RPBE ΔSCF on r²SCAN+rVV10 geometries run on bare (0001)-oriented cobalt surface, surface Co atom (bonded to 9 Co, and to C of the adsorbate; 0.1 Å above the adsorbate-free surface's top heavy atom; one of 2 alike) beside the adsorbed product of the step Co(C5H5)(CO)* → Co(C5H5)* + CO* (earlier: CoCp(CO)2 dissociates at its bond to CO), adsorption density 1.19 nm⁻² (remark: its lab check passed, but had no case like this; the product may have lower forms; about the mean of a spin-split line) finished: Co 2p3/2 BE shift from the substrate signal = 0.37 eV
PBEsol ΔSCF on r²SCAN+rVV10 geometries run on bare CoSi2(111), ending in a Si-Co-Si trilayer, surface Co atom (bonded to 7 Si, and to I of the adsorbate; 0.5 Å below the adsorbate-free surface's top heavy atom; one of 3 alike) beside intact adsorbed SiI4, coverage 0.91 per nm² (remark: its lab check passed, but had no case like this; at best metastable, as a reacted form is lower) finished: Co 2p3/2 BE shift from the substrate signal = -0.25 eV
HSE06 ΔSCF on r²SCAN+rVV10 geometries run on aminated monoclinic HfO2(001), with 3.8 bridging NH2 and 3.8 bridging OH per nm², Co atom (in C7H5CoO2; bonded to 7 C) of reacted CoCp(CO)2 (turned into C7H7CoNO2 (with NH2 from the slab, on Hf)), coverage 0.95 per nm² (remark: not checked against measurements; the surface is metastable, as it has a lower form; other products may be lower; less sure for a transition metal in a compound) finished: ΔBE(Co 2p3/2) relative to Co coordinated to 7 C in gaseous CoCp(CO)2 = -2.30 eV
r²SCAN ΔSCF on r²SCAN+rVV10 geometries run on hydroxylated monoclinic ZrO2(-111), with 4.5 bridging OH per nm², Co atom (in C12H10Co2O6; bonded to 6 C and Co) of reacted dicobalt hexacarbonyl tert-butylacetylene (rearranged), coverage 0.75 per nm² (remark: not checked against measurements; other products may be lower; less sure for a transition metal in a compound) finished: core-level Co 2p3/2 binding-energy shift (relative to Co bonded to 5 C and Co in gaseous CCTBA) = -0.87 eV, initial-state part of the Co 2p3/2 shift (relative to Co bonded to 5 C and Co in gaseous CCTBA) = 0.18 eV, final-state (screening) part of the Co 2p3/2 shift (relative to Co bonded to 5 C and Co in gaseous CCTBA) = -1.05 eV